Simulation summary

Task: estimate the result of a collision-limit estimate on r²SCAN-D4//PBE0-D3(BJ) for the gas-phase reaction HfCpCl3 → HfCl3 + Cp (remark: not checked against measurements).
Answer: log10 of an upper bound on the high-pressure rate constant in s⁻¹ at 200 °C -25.7, log10 of an upper bound on the high-pressure rate constant in s⁻¹ at 300 °C -17.9 and log10 of an upper bound on the high-pressure rate constant in s⁻¹ at 400 °C -12.4

Task: estimate the result of a collision-limit estimate on ωB97M(2)//PBE0-D3(BJ) for the gas-phase reaction VPhCl3 → VCl3 + Ph (remark: not checked against measurements).
Answer: log10 of an upper bound on the high-pressure rate constant in s⁻¹ at 300 °C -2.7 and log10 of an upper bound on the high-pressure rate constant in s⁻¹ at 400 °C 0.6